At the one-shot HSE06 on r2SCAN+rVV10 orbitals and geometries level, an isolated slab with 3 metal-atom layers built from bulk ferroelectric Pca21 Hf₀.₅Zr₀.₅O₂ in the (001) orientation (polar axis [001], Hf planes alternating with Zr planes, 1×2 cell, 1 × (O²⁻ adsorbed on the + face, O²⁻ removed from the − face) per 53 Å² cell) (remark: not checked against measurements; the bare film is only metastable; it may have no barrier to the lower form; only metastable) shows an energy change from the bare film (per pair of charges put on the faces, negative if favorable) of -2.053 eV and a change in ionisation energy from the bare film (from the bulk band edge, mean of both faces) of 0.62 eV. According to HSE06 on r2SCAN geometries, a Ga atom (bonded to 4 O at 1.79 to 1.89 Å) in gallium zinc oxide (amorphous, 1 Ga per 2 Zn) (quenched, defect-free, sample ID 6) (remark: such values missed their lab check; a learned potential made the glass; the sign means little, as η is near 1) has a quadrupole coupling C_Q of ⁷¹Ga of -19.1 MHz. At the r2SCAN molecular dynamics level, one impact of a neutral 35 eV Ar atom on bare TiN(100) (incident along the normal, aimed at a point 0.1 Å from the highest atom, which is N, on a line that passes 0.10 Å from N at the top and 0.10 Å from Ti 2.2 Å below the top, slab at 0 K) (remark: one trajectory, not a mean) shows a greatest depth of the Ar (below the host's highest atom, negative above it) of -0.33 Å, a closest approach of the projectile to any N atom of 1.49 Å, a closest approach of the projectile to any Ti atom of 2.14 Å, a greatest recoil energy of any of the slab's Ti atoms of 10.01 eV and a greatest recoil energy of any of the slab's N atoms of 6.83 eV. At the ωB97M-V//r2SCAN+rVV10 level, the ligand transfer O* + PF5 → O-PF4* + F*, which hands F to a top Si atom (originally bonded to 4 O) on amorphous SiO₂ with a free OH coverage of 1.4 per nm² (simulation cell with a 1.45 nm² cross-section parallel to the surface) (remark: not checked against measurements; one patch of a glass that a learned potential made; other bonds change too; the site is in a strained three-membered ring; the surface is metastable, as it has a lower form) shows a reaction energy (from the separated reactants to the product) of -2.11 eV.